When AgLa₂LiO₂Te₂ [P4̄m2] is calculated with EV93, the calculated direct gap E_g,dir is 2.096 eV.

We ran DFT (PBEsol) on Cu2HfS2Se [C2/m] and found that its calculated direct gap E_g,dir is 0.781 eV.

We ran mBJ on Cd5S4Se [I4/m] (+2% uniaxial strain along [001]) and found that its calculated direct gap E_g,dir is 1.674 eV.

We ran GW (G₀W₀@HSE06) on tetragonal CaTiO3 [I4/mcm] (+1.5% uniaxial strain along [110], other dimensions held) and found that its calculated direct gap E_g,dir is 4.299 eV. Experiment gives unstrained CaTiO3 (orthorhombic perovskite, Pnma) a smallest direct gap of 3.5 eV (Gamma-Gamma, approximate).

When Pb₄Se₅Sn [R3̄m] (under an applied pressure of 4.5 GPa) is calculated with GW (G₀W₀@r2SCAN) (remark: doubtful: the gap is so narrow that the bands may be crossed or inverted), the calculated direct gap E_g,dir is 0.065 eV.

We ran mBJ on Bi₂CaO₆ [P3̄1m] and found that its calculated direct gap E_g,dir is 2.809 eV.

When tetragonal YNbO4 [I41/a] (at 6 GPa) is calculated with vdW-DF-cx, the calculated direct gap E_g,dir is 3.985 eV. As measured, YNbO4 (C2/c) at ambient pressure has an optical gap of 4.1 eV (absorbance spectrum).

We ran HSE06 hybrid DFT on CdN₂Si [I4̄2d] (+2.4% (001) biaxial strain, out-of-plane dimension fixed) and found that its calculated direct gap E_g,dir is 3.350 eV, its strain energy is 17.25 meV/atom and its average of the two in-plane principal stresses (tension taken as positive) is 9.484 GPa.